Simulation summary

Ag3Al (001) in C2/c, 9.4-Å-thick slab
functional: DFT (LDA)
vacuum work function: 4.88 eV